Calculated properties

Compound  Theory  Remark  Shortest bond from adsorbate Mo to surface Si [Å]  Shortest bond from adsorbate Mo to surface Mo [Å]  Shortest bond from adsorbate Cl to surface Si [Å]  Shortest bond from adsorbate O to surface Si [Å]  Shortest bond from adsorbate O to surface Mo [Å]  Longest Mo-Cl bond length within the adsorbate [Å]
MoO(OH)Cl2 adsorbed on the Si-terminated (10-11) surface of hexagonal MoSi2  rev-vdW-DF2  some starts fell apart, so it may be short-lived  2.45  2.86  2.51  1.73  2.15  2.45